Simulation summary

compound, space group, system, method, remark, result
TaMoSe3Te, Cm, "sheet, 2 layers", MS-B86bl, -, density of states within about 0.2 eV of the Fermi level 0.269 states/eV per atom
Mg5Rh4In, P4/mmm, "neutral Mg vacancy (site 1 of 3), 40-atom cell", r2SCAN meta-GGA, -, density of states within about 0.4 eV of the Fermi level 0.574 states/eV per atom
Mg2CdZn3S6, Cm, -, DFT-LDA, -, calculated widest gap near the Fermi level 1.901 eV; calculated gap between filled and empty levels 1.901 eV
Cs3CdH5, I4/mcm, "neutral H vacancy (6-fold site), 36-atom cell, from the pure elements", SevenNet-0+D3(BJ) (machine-learned potential), -, formation energy -0.14 eV
TiNb2Ru3 (110) surface, No. 123, 8.6 Å film, r2SCAN meta-GGA, -, mean distance to the nearest neighbour 2.625 Å; distance between the film's outermost nuclei 6.827 Å; shortest distance between two atoms 2.526 Å
GaAlAsSb, No. 160, -, HSE03, -, calculated smallest direct gap 0.312 eV; hole mass (harmonic mean over directions) 0.143 m_e
Ag4Zn5Al, P4/mmm, "(110) surface, 3.9 Å film", HSE06 hybrid DFT, doubtful, density of states within about 0.2 eV of the Fermi level 0.256 states/eV per atom
V2Ir9Zn, No. 123, "Cr(V) defect, 1 in 8", HSE06 hybrid DFT, -, substitution energy 2.64 eV
LaCu2BiO2Se2, No. 99, "As(Se) defect (site 2 of 2), 1 in 8", B1WC, doubtful, net spin moment of the cell 1 μB
Mg3YCu3, -, "slab cut parallel to the (0001) plane, about 9 Å thick (on the ordered crystal's own axes), with Zn for the outermost Mg", HSE12s, -, calculated band gap 0.00 eV
Bi4AlGa3O12, P2, -, r2SCAN meta-GGA, -, formation energy -1.86 eV/atom
In3Ga3AsSb5, No. 8, -, SCAN+rVV10, -, density of states within about 0.4 eV of the Fermi level 0.072 states/eV per atom
HfNbN2 (100) surface, No. 57, 12.2 Å film, HSE06 hybrid DFT, -, work function 4.08 eV
La2MnNiO6 (010) surface, No. 14, 10.8 Å film, r2SCAN+rVV10, -, surface energy 1.70 J/m2
Ti3NbRu4, No. 123, "V(Ti)^{0} defect (site 1 of 2), 32-atom cell", r2SCAN meta-GGA, doubtful, density of states within about 0.4 eV of the Fermi level 0.348 states/eV per atom
Ni2CuZn5, No. 139, "Li(Cu) defect, 1 in 4", AM05, doubtful: it includes the strain energy of another functional's geometry, substitution energy 0.13 eV
trigonal Na3InCl6, No. 163, "S(Cl) defect, 1 in 24", PET-OMat-S (machine-learned potential), -, substitution energy 2.96 eV
cristobalite SiO2, No. 92, "Cd(Si) defect, 1 in 8", r2SCAN+rVV10, -, net spin moment of the cell 2 μB; largest spin moment on one atom 0.458 μB
CsNa2Li3Bi2, No. 156, -, DFT (PBEsol), -, bulk modulus 15 GPa
Ga2Al2NP3, No. 156, -, DFT (PBEsol), -, lowest optical phonon at the zone centre (negative if imaginary) 63.43 cm⁻¹
KNa2YCl6, No. 148, -, DFT (PBEsol), -, calculated band gap 5.34 eV
Ga5AlP4As2 (010) surface, No. 8, 5.8 Å film, optB88-vdW, -, ionization potential 5.54 eV
CsAcSSe, No. 160, -, DFT (PBEsol), -, bulk modulus 32 GPa
BiSb3Se6 (100) surface, No. 11, 11.4 Å film, r2SCAN meta-GGA, -, surface energy 0.18 J/m2